We ran HSE06-D3(BJ)//r2SCAN+rVV10 with a ωB97M-V cluster correction on the reaction BH3(g) → BH2* + H* (dissociative adsorption) at the two atoms of one dimer (bare Si and bare Si) on otherwise Cl-covered Si(001)-2×1 (2.36 nm² cell) (remark: r2SCAN+rVV10 missed its lab check on barriers; a higher saddle may lie on the way; the saddle covers only a later part of the step; the saddle covers only part of the step) and found that its activation energy of the reverse reaction is 0.10 eV.

We ran r2SCAN+rVV10 on the reaction O-Zr(NEtMe)3* + H2O → O-Zr(NEtMe)2(OH)* + HNEtMe (co-reactant's ligand exchange; following O-H* + Zr(NEtMe)4 → O-Zr(NEtMe)3* + HNEtMe; the grafted Zr is bonded to one O and one OH of the surface) on amorphous Ta2O5 with an areal OH density of 4.7 groups/nm² (periodic surface cell, 1.27 nm²) (remark: this method missed its lab check on barriers; a barrierless path may exist; a higher saddle may lie on the way; a lower path may exist; one patch of a glass that a learned potential made; other bonds change too; the saddle covers only a later part of the step; the saddle covers only part of the step) and found that its ΔE‡_rev (adsorbed products) is 0.10 eV.

We ran rev-vdW-DF2//r2SCAN+rVV10 on the reaction AlMe2(OiPr) → AlMe(OiPr)* + Me* (dissociative adsorption) on bare Mo(110) (1.12 nm² cell) (remark: r2SCAN+rVV10 missed its lab check on barriers; a higher saddle may lie on the way; the saddle covers only a later part of the step; the saddle covers only part of the step) and found that its activation energy of the reverse reaction is 0.27 eV.

We ran r2SCAN+rVV10 on the reaction AsH3(g) → AsH2* + H* (dissociative adsorption) at two atoms of one trimer (bare As and bare As) on clean InAs(111)B-2×2 (1.92 nm² cell) (remark: this method missed its lab check on barriers; other bonds change too) and found that its activation energy of the reverse reaction is 0.54 eV.

When the etch step (*N)SiF3 + HCl(g) + H2O(g) → *NH + H2O(g) + SiClF3(g) (HCl breaking the last Si-N back bond, with H2O as the proton's relay; once the site has reacted with 2 HF; the site also has a dative bond) on β-Si3N4(0001) with a NH2 coverage of 6.0 nm⁻² and a NH coverage of 6.0 nm⁻² (1.50 nm^2 surface supercell) is calculated with ωB97M-V//r2SCAN+rVV10 with a CCSD(T) cluster correction (remark: r2SCAN+rVV10 missed its lab check on barriers; a higher saddle may lie on the way; other bonds change too; the by-product is still bonded; the reference surface relaxed to a lower form; the saddle covers only a later part of the step; the saddle covers only part of the step), the barrier for the reverse step, starting from the adsorbed products is 1.26 eV.